Simulation summary

Q: What does a mean-field microkinetic model on r2SCAN+rVV10//rev-vdW-DF2 (worse than guessing on published processes) give for thermal ALD of Ir on Ir(111) using Ir(CH2CHCH2)(CO)3 and H2 (doses: 10 Pa for 2 s then 100 Pa for 10 s, with 5 s purges) (remark: this model missed its lab check; the model has no sink for the precursor's carbon, so any that stays limits growth; unlimited, CVD-like growth from an endless supply of gas, with solid C favoured)?
A: The net number of Ir atoms deposited per unit area per cycle at 200 °C is 110 atoms/nm² and the net number of Ir atoms deposited per unit area per cycle at 400 °C is 220 atoms/nm².